{"formula": "α-cristobalite SiO2(101) surface with 4.9 single silanol groups per nm²", "case": "band of the Si-O stretch of OH bonded to Si (mixed with the motion of the slab's own bonds; the 3rd highest in wavenumber of 3 such; one mode per cell) at the reacting site after the step O-H* + Si(nPr)(OMe)3 → O-Si(nPr)(OMe)2* + MeOH, lateral cell size 1.6 nm²", "xc": "rev-vdW-DF2", "remark": "not checked against measurements; the product may have lower forms", "IR band intensity per simulation cell (electric field along the surface normal) [km/mol]": 26}
{"formula": "otherwise H-terminated Si(001)-2×1", "case": "band of the antisymmetric Si-H stretch of SiH3 bonded to Ge (2 modes per cell) at the reacting site after the step Si2H6(g) → SiH3* + SiH3* (at the two atoms of one dimer (bare Si and bare Ge)), lateral cell size 2.4 nm²", "xc": "PBEsol", "remark": "not checked against measurements; the product may have lower forms; rough, from few k-points", "in-plane IR intensity per cell (x + y) [km/mol]": 140}